Simulation summary

rev-vdW-DF2 run on Pt2Al in #62 finished: enthalpy of formation at 298 K (harmonic approximation) = -0.852 eV/atom
optB88-vdW//rev-vdW-DF2 run on Ta5N6 in P63/mcm (remark: not checked against measurements) finished: ΔfH at T = 298 K, harmonic, referenced to Ta(s) + N2(g) at p(N2) = 1 bar = -1.295 eV/atom
r²SCAN+rVV10//rev-vdW-DF2 run on wurtzite cuprous hydride (remark: not checked against measurements) finished: ΔfH at T = 298 K, harmonic, referenced to Cu(s) + H2(g) at p(H2) = 1 bar = 0.117 eV/atom
optB88-vdW//rev-vdW-DF2 run on cubic trihafnium tetranitride in #220 (remark: not checked against measurements) finished: ΔfH at T = 298 K, harmonic, referenced to Hf(s) + N2(g) at p(N2) = 1 bar = -1.752 eV/atom
r²SCAN+rVV10//rev-vdW-DF2 run on TiZn16 in Cmcm (remark: not checked against measurements) finished: enthalpy of formation at 298 K (harmonic approximation) = -0.069 eV/atom
optB88-vdW//rev-vdW-DF2 run on Pd2Al in #62 (remark: counts from a falsely ferromagnetic state of an element) finished: enthalpy of formation at 298 K (harmonic approximation) = -0.824 eV/atom
optB88-vdW//rev-vdW-DF2 run on V7Al45 in C2/m finished: enthalpy of formation at 298 K (harmonic approximation) = -0.165 eV/atom
rev-vdW-DF2 run on epsilon-Cu15Si4 finished: enthalpy of formation at 298 K (harmonic approximation) = -0.055 eV/atom
rev-vdW-DF2 run on tantalum(IV) iodide in #2 (remark: not checked against measurements) finished: ΔfH at T = 298 K, harmonic, referenced to Ta(s) + I2(g) at p(I2) = 1 bar = -0.737 eV/atom
optB88-vdW//rev-vdW-DF2 run on orthorhombic tungsten diphosphide (remark: not checked against measurements) finished: harmonic formation enthalpy at 298 K relative to solid W and black P = -0.369 eV/atom
optB88-vdW//rev-vdW-DF2 run on γ′-Cu3Al finished: enthalpy of formation at 298 K (harmonic approximation) = -0.182 eV/atom
optB88-vdW//rev-vdW-DF2 run on orthorhombic silicon monophosphide in #36 (remark: not checked against measurements) finished: harmonic formation enthalpy at 298 K relative to solid Si and black P = -0.152 eV/atom
optB88-vdW//rev-vdW-DF2 run on rhombohedral B13C2 (remark: not checked against measurements) finished: enthalpy of formation at 298 K (harmonic approximation) = -0.104 eV/atom
optB88-vdW//rev-vdW-DF2 run on rock salt nickel monohydride (remark: not checked against measurements) finished: ΔfH at T = 298 K, harmonic, referenced to Ni(s) + H2(g) at p(H2) = 1 bar = -0.014 eV/atom
rev-vdW-DF2 run on epsilon-titanium(II) oxide (remark: not checked against measurements) finished: ΔfH at T = 298 K, harmonic, referenced to Ti(s) + O2(g) at p(O2) = 1 bar = -2.745 eV/atom
optB88-vdW//rev-vdW-DF2 run on ZrZn in #221 (remark: not checked against measurements) finished: enthalpy of formation at 298 K (harmonic approximation) = -0.297 eV/atom
r²SCAN+rVV10//rev-vdW-DF2 run on Co3Si in P63/mmc finished: enthalpy of formation at 298 K (harmonic approximation) = -0.174 eV/atom
optB88-vdW//rev-vdW-DF2 run on tetragonal trizinc diphosphide (remark: not checked against measurements) finished: harmonic formation enthalpy at 298 K relative to solid Zn and black P = -0.216 eV/atom
optB88-vdW//rev-vdW-DF2 run on Ni3Al4 in Ia-3d finished: enthalpy of formation at 298 K (harmonic approximation) = -0.644 eV/atom
optB88-vdW//rev-vdW-DF2 run on platinum(IV) fluoride in #43 (remark: not checked against measurements; has imaginary modes) finished: ΔfH at T = 298 K, harmonic, referenced to Pt(s) + F2(g) at p(F2) = 1 bar = -1.359 eV/atom
r²SCAN+rVV10//rev-vdW-DF2 run on VBr2 in C2/m (remark: not checked against measurements; open d shells are described poorly without a U) finished: ΔfH at T = 298 K, harmonic, referenced to V(s) + Br2(g) at p(Br2) = 1 bar = -1.487 eV/atom
r²SCAN+rVV10//rev-vdW-DF2 run on Ir4Si5 in #11 finished: enthalpy of formation at 298 K (harmonic approximation) = -0.705 eV/atom
r²SCAN+rVV10//rev-vdW-DF2 run on tantalum(V) chloride in #12 (remark: not checked against measurements; has imaginary modes) finished: ΔfH at T = 298 K, harmonic, referenced to Ta(s) + Cl2(g) at p(Cl2) = 1 bar = -1.635 eV/atom
optB88-vdW//rev-vdW-DF2 run on molybdenum trichloride oxide in #14 (remark: not checked against measurements; has imaginary modes; open d shells are described poorly without a U) finished: ΔfH at 298 K (harmonic) from Mo(s), O2(g) at 1 bar and Cl2(g) at 1 bar = -1.370 eV/atom
RPBE//rev-vdW-DF2 run on Ta3B2 in #127 (remark: not checked against measurements) finished: enthalpy of formation at 298 K (harmonic approximation) = -0.683 eV/atom
optB88-vdW//rev-vdW-DF2 run on Rh2Si in #62 finished: enthalpy of formation at 298 K (harmonic approximation) = -0.636 eV/atom
RPBE//rev-vdW-DF2 run on FeB-type titanium monosilicide in #62 finished: enthalpy of formation at 298 K (harmonic approximation) = -0.742 eV/atom
optB88-vdW//rev-vdW-DF2 run on B6C in #63 (remark: not checked against measurements) finished: enthalpy of formation at 298 K (harmonic approximation) = -0.063 eV/atom
RPBE//rev-vdW-DF2 run on IrI3 in Fddd (remark: not checked against measurements) finished: ΔfH at T = 298 K, harmonic, referenced to Ir(s) + I2(g) at p(I2) = 1 bar = -0.097 eV/atom
rev-vdW-DF2 run on B31 nickel monosilicide finished: enthalpy of formation at 298 K (harmonic approximation) = -0.490 eV/atom
r²SCAN+rVV10//rev-vdW-DF2 run on tungsten(V) chloride in #12 (remark: not checked against measurements; open d shells are described poorly without a U) finished: ΔfH at T = 298 K, harmonic, referenced to W(s) + Cl2(g) at p(Cl2) = 1 bar = -1.086 eV/atom
rev-vdW-DF2 run on gamma-copper monobromide in #216 (remark: not checked against measurements) finished: ΔfH at T = 298 K, harmonic, referenced to Cu(s) + Br2(g) at p(Br2) = 1 bar = -0.382 eV/atom